First-principles data

ωB97M-V//ωB97X-D3(BJ) gives gaseous MoO(acac) (name: (acetylacetonato)oxomolybdenum) (remark: a ground state's spin is unsure) a molybdenum 4d content of the orbital vacated by vertical electron removal of 83 %, a carbon 2p content of the orbital vacated by vertical electron removal of 15 % and an RMS radius of the vertically ionized orbital of 1.6 angstrom.

ωB97M-V//ωB97X-D3(BJ) gives gaseous MoCl3(NCMe) (name: (acetonitrile)trichloromolybdenum) a molybdenum 4d content of the orbital vacated by vertical electron removal of 66 %, a chlorine 3p content of the orbital vacated by vertical electron removal of 28 % and an RMS radius of the vertically ionized orbital of 1.7 angstrom.

ωB97M-V//ωB97X-D3(BJ) predicts that gaseous Mo(NtBu)2 (name: bis(tert-butylimido)molybdenum) (remark: a ground state's spin is unsure) has a molybdenum 4d content of the orbital vacated by vertical electron removal of 50 %, a nitrogen 2p content of the orbital vacated by vertical electron removal of 38 %, a portion of the vertically ionised orbital falling outside the shells occupied in the free atoms of 8 % and an RMS radius of the vertically ionized orbital of 1.8 angstrom.

ωB97M-V//ωB97X-D3(BJ) predicts that gaseous MoOCl(OH) (name: chloro(hydroxo)oxomolybdenum) has a molybdenum 4d content of the orbital vacated by vertical electron removal of 67 %, a chlorine 3p content of the orbital vacated by vertical electron removal of 18 %, an oxygen 2p content of the orbital vacated by vertical electron removal of 13 % and an RMS radius of the vertically ionized orbital of 1.5 angstrom.

ωB97M-V//ωB97X-D3(BJ) predicts that gaseous MoCl(PMe3)2 (name: chlorobis(trimethylphosphine)molybdenum) has a molybdenum 4d content of the orbital vacated by vertical electron removal of 63 %, a molybdenum 5s content of the orbital vacated by vertical electron removal of 11 %, a carbon 2p content of the orbital vacated by vertical electron removal of 7 %, a phosphorus 3p content of the orbital vacated by vertical electron removal of 6 %, a portion of the vertically ionised orbital falling outside the shells occupied in the free atoms of 5 % and an RMS radius of the vertically ionized orbital of 1.9 angstrom.

ωB97M-V//ωB97X-D3(BJ) gives gaseous Mo(NtBu)(NH2)2 (name: diamido(tert-butylimido)molybdenum) (remark: a ground state's spin is unsure) a molybdenum 4d content of the orbital vacated by vertical electron removal of 70 %, a molybdenum 5s content of the orbital vacated by vertical electron removal of 24 % and an RMS radius of the vertically ionized orbital of 1.5 angstrom.

ωB97M-V//ωB97X-D3(BJ) gives gaseous MoOS (name: oxosulfidomolybdenum) a molybdenum 4d content of the orbital vacated by vertical electron removal of 48 %, a sulfur 3p content of the orbital vacated by vertical electron removal of 36 %, an oxygen 2p content of the orbital vacated by vertical electron removal of 10 %, a portion of the vertically ionised orbital falling outside the shells occupied in the free atoms of 6 % and an RMS radius of the vertically ionized orbital of 1.7 angstrom.

ωB97M-V//ωB97X-D3(BJ) gives gaseous Mo(O2CH)2 (name: bis(formato)molybdenum) a molybdenum 4d content of the orbital vacated by vertical electron removal of 73 %, a molybdenum 5s content of the orbital vacated by vertical electron removal of 16 %, an oxygen 2p content of the orbital vacated by vertical electron removal of 6 % and an RMS radius of the vertically ionized orbital of 1.4 angstrom.